Simulation summary

## Ag2MnTeO6 (P-31c)
r2SCAN+U+rVV10 results
density: 6.54 g/cm³
energy above competing phases: -30 meV/atom